| Compound | Symmetry | Case | Functional | Remark | Result |
|---|---|---|---|---|---|
| tetragonal GaIr2Mn | P4/mmm | - | r2SCAN-L | doubtful | average Fermi velocity 2.656 10⁵ m/s |
| cubic CoW | Pm-3m | - | LDA | not the ground state; doubtful | average Fermi velocity 3.641 10⁵ m/s |
| tetragonal AgMgSn | I4mm | using the AgInSn cell parameters | HSE06 | doubtful | average Fermi velocity 10.12 10⁵ m/s |
| Ta2RhRu | P4/mmm | - | PBEsol | doubtful | average Fermi velocity 3.632 10⁵ m/s |
| cubic Au2InY | Fm-3m | using the ZrAu2In cell parameters | vdW-DF2 | doubtful | average Fermi velocity 8.026 10⁵ m/s |
| TaPd2 | Immm | +1.2% biaxial strain in the (001) plane | LDA | - | average Fermi velocity 5.353 10⁵ m/s; total energy per atom referenced to zero strain 5.506 meV/atom; average in-plane stress (σ_xx + σ_yy)/2 (tensile > 0) 4.977 GPa |
| half-Heusler BiErPt | - | (001) in-plane biaxial strain of +2%, no out-of-plane cell relaxation | PBEsol | - | average Fermi velocity 0.712 10⁵ m/s; spin polarization P close to the Fermi level -90.13 %; largest local magnetic moment (spin contribution) 2.615 μ_B; average in-plane stress (σ_xx + σ_yy)/2 (tensile > 0) 3.672 GPa |
| CaLa | P4/nmm | - | mBEEF | doubtful | average Fermi velocity 1.938 10⁵ m/s |
| hexagonal niobium(II) sulfide | P63/mmc | wurtzite starting geometry | GAM | - | average Fermi velocity 3.465 10⁵ m/s; directionally averaged bare plasma frequency 5.369 eV; basal-plane Drude plasma energy ħω_p 4.417 eV; c-axis Drude plasma frequency 6.889 eV; orientationally averaged ρλ figure of merit 8.327 10⁻¹⁶ Ω m²; basal-plane ρλ 11.02 10⁻¹⁶ Ω m² |
| tetragonal AgCu | P4/nmm | - | WC | doubtful | average Fermi velocity 10.69 10⁵ m/s |
| Zn2Ga | P-3m1 | - | r2SCAN-L | - | average Fermi velocity 11.59 10⁵ m/s |
| orthorhombic AuCuRuV | Pmmm | - | LDA | doubtful | average Fermi velocity 2.450 10⁵ m/s |